Computed values

Within a mean-field microkinetic model on RPBE//rev-vdW-DF2 (worse than guessing on published processes), thermal ALD of CuAl2 on Al/Cu-terminated θ-CuAl2(101) from Cu(P(CH3)3)Cp, then Al(CH3CH(CH2)CH3)3 (doses: 10 Pa for 2 s then 100 Pa for 10 s, with 5 s purges) (remark: this model missed its lab check; the precursor already loosens a ligand as it lands; the model has no sink for the precursor's carbon, so any that stays limits growth; saturation is unsure, as dense layers rebuild the surface; no growth of CuAl2, with solid C favoured; that may be false, as this functional puts deposition too far uphill) is found to have a net growth per cycle (GPC) of Al at 100 °C of 0.00 atoms/nm², a net growth per cycle (GPC) of Cu at 100 °C of 0.014 atoms/nm², a net growth per cycle (GPC) of Al at 300 °C of 0.00 atoms/nm² and a net growth per cycle (GPC) of Cu at 300 °C of 0.017 atoms/nm².